Calculated properties

compound  case  functional  remark  shortest bond length Si-Ni [Å]  longest bond length Si-Ni [Å]  bond length Si-Si [Å]  bond length Si-O (to the adsorbate) [Å]
bare NiSi(010), in the setting Pnma, whose b is the shortest axis  surface Si atom (bonded to 4 Ni and Si, and to O of the adsorbate; 0.1 Å below the adsorbate-free surface's top heavy atom) beside reacted Cr(CO)6 (split into C5CrO5 (on Ni and Si) and CO (on Ni)), coverage 0.89 per nm²  r2SCAN+rVV10  the thin slab distorts; the surface is metastable, as it has a lower form; other products may be lower  2.23  2.41  2.43  1.88